First-principles data

| compound | symmetry | case | theory | remark | surface energy [J/m²] |
|---|---|---|---|---|---|
| rock-salt silver fluoride | - | (0 0 1)-oriented surface, film thickness 7.3 Å | r2SCAN | doubtful: it includes the strain energy of another functional's geometry | 0.34 |
| rhombohedral La6IrCo | R-3 | (10-10)-oriented surface, film thickness 5.9 Å | r2SCAN | - | 0.49 |
| Y2ScTe2 | P4/mbm | (101) surface, 12.4 Å film | PBEsol | - | 0.98 |
| tetragonal SrRuPF | P4/nmm | (1 0 0)-oriented surface, film thickness 8.0 Å | r2SCAN+SOC | doubtful: it includes the strain energy of another functional's geometry | 1.32 |
| Au3InSb2 | I4/mmm | (100) surface, 5.9 Å film | PBEsol | - | 0.71 |
| trigonal TaNb2VC2 | P3m1 | (11-20)-oriented surface, film thickness 9.2 Å | r2SCAN | - | 3.29 |
| orthorhombic ScGe3 | Cmcm | (0 0 1)-oriented surface, film thickness 7.6 Å | LDA | doubtful: it includes the strain energy of another functional's geometry | 1.24 |
| hexagonal Mg2RhSi | P63/mmc | (11-20)-oriented surface, film thickness 10.4 Å | r2SCAN | - | 1.41 |
| orthorhombic Ir5Rh | Amm2 | (1 1 0)-oriented surface, film thickness 5.8 Å | PET-OMat-S (machine-learned potential) | - | 2.58 |
| trigonal NiCuAl4 | P-3m1 | (10-10)-oriented surface, film thickness 4.9 Å | PBEsol | - | 1.26 |
| triclinic CsInBr3 | P-1 | (0 1 0)-oriented surface, film thickness 15.0 Å | PBEsol | - | 0.11 |
| cubic potassium hexafluoroantimonate (KSbF6) | Fm-3m | (0 0 1)-oriented surface, film thickness 9.0 Å | MACE-MPA-0 (machine-learned potential) | - | 0.12 |
| RhCo | P4mm | (110) surface, 5.5 Å film | PBEsol | - | 2.77 |
| hexagonal Y3PdIn2Al3 | P-62m | (10-10)-oriented surface, film thickness 18.5 Å | HSE06 | doubtful: it includes the strain energy of another functional's geometry | 1.24 |
| orthorhombic Au5Ag | Cmmm | (0 1 0)-oriented surface, film thickness 12.4 Å | EAM (force field) | - | 1.16 |
| ZrPtSi2 | Cmcm | (001) surface, 9.8 Å film | PBEsol | - | 1.72 |
| rhombohedral LiLuTe2 | R-3m | (11-20)-oriented surface, film thickness 10.5 Å | mBEEF | doubtful: it includes the strain energy of another functional's geometry | 0.58 |
| MgZnO2 | I41/amd | (001) surface, 10.6 Å film | r2SCAN | - | 0.94 |
| trigonal Ru2RhAl3 | P-3m1 | (10-10)-oriented surface, film thickness 18.2 Å | mBEEF | doubtful: it includes the strain energy of another functional's geometry | 2.87 |
| Ti4CuBi2 | I4/mcm | (101) surface, 6.5 Å film | MACE-MPA-0 (machine-learned potential) | - | 1.26 |
| trigonal Au3In3BiSb2 | P3m1 | (11-20)-oriented surface, film thickness 9.3 Å | PBEsol | - | 0.54 |
| Y5SiSe4 | I4/m | (100) surface, 9.0 Å film | MACE-MPA-0 (machine-learned potential) | - | 0.86 |
| orthorhombic FeCo4Pt5 | Pmmm | (1 1 0)-oriented surface, film thickness 6.5 Å | MACE-MPA-0 (machine-learned potential) | - | 1.77 |
| tetragonal Ti2CuH2 | I4/mmm | (1 0 0)-oriented surface, film thickness 7.8 Å | PBEsol | - | 2.03 |
| hexagonal MgScGa | P63/mmc | (10-10)-oriented surface, film thickness 4.1 Å | SCAN+rVV10 | doubtful: it includes the strain energy of another functional's geometry | 1.69 |
| LaBi2Sb2 | Cmcm | (001) surface, 9.5 Å film | HSE06 | doubtful: it includes the strain energy of another functional's geometry | 0.28 |
| monoclinic ordered In0.2Ga0.4Al0.4Sb | Cm | (0 1 0)-oriented surface, film thickness 8.8 Å | r2SCAN+SOC | doubtful: it includes the strain energy of another functional's geometry | 0.55 |
| tetragonal MnPd3Ga2 | P4/mmm | (1 1 0)-oriented surface, film thickness 6.6 Å | HSE06 | doubtful: it includes the strain energy of another functional's geometry | 0.96 |
| rhombohedral Ba4N2HBr | R-3m | (11-20)-oriented surface, film thickness 4.0 Å | HISS | doubtful: it includes the strain energy of another functional's geometry | 0.26 |
| monoclinic VNi5 | C2/m | (1 1 0)-oriented surface, film thickness 9.4 Å | HSE06 | doubtful: it includes the strain energy of another functional's geometry | 2.59 |
| U2Ir2In | P4/mbm | (100) surface, 11.4 Å film | CHGNet 0.3.0 (machine-learned potential) | - | 0.94 |
| rhombohedral cobalt(III) selenide (Co2Se3) | R-3c | (0001)-oriented surface, film thickness 7.7 Å | HSE06 | doubtful: it includes the strain energy of another functional's geometry | 0.23 |